amorphous Ta2O5 film surface with an areal OH density of 4.7/nm², reaction [C2H5O]* + MoO2Cl2 → Cl* + [C2H5O]MoO2Cl at a full inhibitor layer of ethanol (bound by EtOH + OH* → C2H5O* + H2O; 4.7 per nm²), less one molecule per cell,, in-plane cell area 1.27 nm²
functional: rev-vdW-DF2//r2SCAN+rVV10
remark: not checked against measurements; one patch of a glass that a learned potential made; the slab has a lower form
reaction energy (from the separated reactants to the separated products): 0.11 eV

formation of cyclo[CCCH2CHCHCHCHCH]* and H* from cyclo[CCHCH2CHCHCHCHCH]* on the Cu(111) facet
functional: optB88-vdW//rev-vdW-DF2
remark: not checked against measurements
reaction energy (each species adsorbed separately): 0.31 eV

SiClF3(ads) → SiF3(ads) + Cl(ads) on hexagonal MoSi2(10-11) (Si termination)
functional: r2SCAN+rVV10//rev-vdW-DF2
remark: not checked against measurements
reaction energy (each species adsorbed separately): -0.92 eV

amorphous Al2O3 film surface with an areal OH density of 7.2/nm², reaction Ru(tmm)(CO)3 → Ru(tmm)(CO)2* + CO (Ru(tmm)(CO)3 = tricarbonyl(trimethylenemethane)ruthenium) at a full inhibitor layer of (dimethylamino)trimethylsilane (bound by SiMe3(NMe2) + H* → SiC3H9* + C2H7N; 2.7 per nm²), in-plane cell area 1.11 nm²
functional: optB88-vdW//r2SCAN+rVV10
remark: not checked against measurements; one patch of a glass that a learned potential made; the slab has a lower form
reaction energy (from the separated reactants to the separated products): 1.90 eV